{"compound": "BaBiO2Cl", "space_group": "Cmcm", "system": "+1% biaxial strain in the (001) plane", "method": "PBE+D4", "hole eff. mass (directional harmonic avg.) [m_e]": 2.646}
{"compound": "monoclinic Ag2In2GeS6", "space_group": "Cc", "system": "+3.38% shear strain between [010] and [001]", "method": "r²SCAN+rVV10", "hole eff. mass (directional harmonic avg.) [m_e]": 1.002}
{"compound": "MgSnS2", "space_group": "P4/nmm", "method": "rVV10", "hole eff. mass (directional harmonic avg.) [m_e]": 1.198}
{"compound": "Cd2Zn3S3Se2", "space_group": "R3m", "method": "WC", "hole eff. mass (directional harmonic avg.) [m_e]": 0.347, "Hill shear modulus [GPa]": 20.07, "E_Hill [GPa]": 54.18, "elastic stiffness c11 [GPa]": 88.25, "elastic stiffness c12 [GPa]": 45.59}
{"compound": "cubic Ba2ZnTeO6", "space_group": "Fm-3m", "system": "-1% biaxial strain in the (001) plane", "method": "GGA-PBEsol", "remark": "doubtful", "hole eff. mass (directional harmonic avg.) [m_e]": 1.107}
{"compound": "monoclinic Bi4O3Se3", "space_group": "C2", "method": "r²SCAN+D3(BJ)-ATM", "hole eff. mass (directional harmonic avg.) [m_e]": 0.657}
{"compound": "monoclinic Cs5RbBr6", "space_group": "P2/m", "system": "on the lattice of Cs5RbI6", "method": "WC", "remark": "doubtful", "hole eff. mass (directional harmonic avg.) [m_e]": 1.562}
{"compound": "monoclinic ordered Ga0.125Al0.875P", "space_group": "Pm", "system": "-2% uniaxial strain along [010]", "method": "LDA", "hole eff. mass (directional harmonic avg.) [m_e]": 0.398}
{"compound": "tetragonal KScTi2O6", "space_group": "P4/mmm", "method": "GGA-PBEsol", "hole eff. mass (directional harmonic avg.) [m_e]": 1.379}
{"compound": "rhombohedral Sc3Ga3WO12", "space_group": "R3", "method": "GGA-PBE", "remark": "doubtful", "hole eff. mass (directional harmonic avg.) [m_e]": 2.704}
{"compound": "monoclinic B2NP", "space_group": "Cm", "system": "-1.5% biaxial strain in the (001) plane", "method": "GFN1-xTB (tight binding)", "hole eff. mass (directional harmonic avg.) [m_e]": 0.486, "E_strained − E_unstrained [meV per atom]": 6.543, "average in-plane normal stress (+ tensile, − compressive) [GPa]": -8.087}
{"compound": "orthorhombic Y3In5N8", "space_group": "Cmm2", "system": "-1.2% biaxial strain in the (001) plane", "method": "GGA-PBE", "remark": "doubtful", "hole eff. mass (directional harmonic avg.) [m_e]": 0.602}